{"compound": "Y2Ru2Zn15", "space_group": "R-3m", "method": "r2SCAN", "mean Bader charge on yttrium atoms [e]": 1.66, "mean Bader charge on ruthenium atoms [e]": -0.62, "mean Bader charge on zinc atoms [e]": -0.14}
{"compound": "tetragonal Zr4MnCu3 intermetallic", "space_group": "P4/mmm, No. 123", "method": "r2SCAN", "density of electronic states at εF [per eV per atom]": 0.61}
{"compound": "orthorhombic Rh5Zn6 intermetallic", "space_group": "Immm, No. 71", "method": "r2SCAN", "interband part of Im ε(ω) at a photon energy of 3 eV": 10, "interband part of Im ε(ω) at a photon energy of 5 eV": 7.1}
{"compound": "monoclinic Ag5In intermetallic", "space_group": "C2/m, No. 12", "method": "r2SCAN", "bulk modulus [GPa]": 97}
{"compound": "tetragonal HfPd4Au3 intermetallic", "space_group": "P4/mmm, No. 123", "method": "r2SCAN", "atomic volume [Å^3/atom]": 16.3}
{"compound": "cubic Nb2CrFe intermetallic", "space_group": "Fm-3m, No. 225", "method": "r2SCAN", "density of electronic states at εF [per eV per atom]": 0.50}
{"compound": "triclinic C25H32N2O7", "space_group": "P1, No. 1", "method": "r2SCAN+rVV10", "second-order elastic constant C45 [GPa]": -1.1, "second-order elastic constant C46 [GPa]": 0.2, "second-order elastic constant C56 [GPa]": 0.3}
{"compound": "orthorhombic MgGaON", "space_group": "Pca21, No. 29", "method": "r2SCAN", "Ga quadrupolar coupling magnitude [MHz]": 33.6, "highest-frequency Ga NQR line [MHz]": 16.8, "O-site Vzz [×10²¹ V/m²]": 3.98, "asymmetry parameter of the electric field gradient at O": 0.10, "O quadrupolar coupling magnitude [MHz]": 2.47, "highest-frequency O NQR line [MHz]": 0.738}
{"compound": "C14H11O4Rb", "space_group": "C2/c", "method": "r2SCAN+rVV10 shifted to the HSE06 gap", "energy at which direct absorption first reaches 1 per micrometre [eV]": 4.70, "theoretical optical absorption onset relative to Eg [eV]": 0.24, "energy at which direct absorption first reaches 10 per micrometre [eV]": 4.86, "coefficient of direct absorption for 589 nm light [per μm]": 0.00, "ideal PCE at 0.5 μm absorber thickness (direct transitions only) [%]": 0.0}
{"compound": "orthorhombic Zr2Pd3 intermetallic", "space_group": "Cmcm, No. 63", "method": "r2SCAN", "number of electrons in occupied 4d states per Zr atom": 2.9, "normalized first moment of the occupied Zr 4d projected density of states about EF [eV]": -2.62, "number of electrons in occupied 4d states per Pd atom": 9.2, "normalized first moment of the occupied Pd 4d projected density of states about EF [eV]": -3.61}
{"compound": "K2PtCl6-type rubidium hexachlorotellurate", "method": "r2SCAN+rVV10", "enthalpy of formation [eV atom⁻¹]": -1.56, "measured": "formation enthalpy -1237 kJ/mol, or -1.425 eV/atom (single crystal, 298 K)"}
{"compound": "monoclinic praseodymium diphosphide", "space_group": "P21/c, No. 14", "method": "r2SCAN", "second-order elastic constant C44 [GPa]": 52.0, "second-order elastic constant C55 [GPa]": 58.5, "second-order elastic constant C66 [GPa]": 51.6, "second-order elastic constant C15 [GPa]": -2.8, "second-order elastic constant C25 [GPa]": -8.2, "second-order elastic constant C35 [GPa]": 13.6}